According to r2SCAN, an extra Rh atom in amorphous HfO2 (charge +3, mean over cells' lowest sites) (remark: this method missed its lab check; a learned potential made the glass) has a minimum interatomic distance to Rh of 1.99 Å.
At the r2SCAN level, an extra Rh atom in hydrogenated amorphous silicon carbonitride (SiCN:H) with 39% H (charge +1, mean over cells' lowest sites) (remark: this method missed its lab check; the glass is a bond-switching model) shows a minimum interatomic distance to Rh of 1.55 Å.
According to PBEsol, Rh_W at the 1/2⟨111⟩ edge dislocation in tungsten (space group #229) (Burgers vector 1/2⟨111⟩, line along ⟨112⟩, glide plane (110), one defect per 7.7 Å of line) has a dNN(Rh) at the dislocation core of 2.48 Å, a net charge of Rh at the dislocation core from Löwdin population analysis of 0.21 e, a separation between the most favourable binding site and the centre of the dislocation core of 1.0 Å and an excess Voronoi cell volume at its preferred segregation site in the solute-free core of -2.8 %.
At the r2SCAN level, an additional Rh atom in F-doped silica glass (SiOF) with 7% F (charge +2, mean over cells' lowest sites) (remark: this method missed its lab check; the glass is a bond-switching model) shows a minimum interatomic distance to Rh of 2.05 Å.
At the r2SCAN level, rhodium interstitial in amorphous Si₃N₄ (charge +3, mean over cells' lowest sites) (remark: this method missed its lab check; a learned potential made the glass; charge or spin leaves the guest in some cells; the guest binds to a flaw of the glass in some cells) shows a minimum interatomic distance to Rh of 2.05 Å.
At the PBEsol level, Rh_Al at the 1/2⟨110⟩ edge dislocation in aluminum (space group #225) (Burgers vector 1/2⟨110⟩, line along ⟨112⟩, glide plane (111), one defect per 9.8 Å of line) shows a dNN(Rh) at the dislocation core of 2.6 Å, a net charge of Rh at the dislocation core from Löwdin population analysis of 0.29 e, a separation between the most favourable binding site and the centre of the dislocation core of 3.6 Å and an excess Voronoi cell volume at its preferred segregation site in the solute-free core of -2.0 %.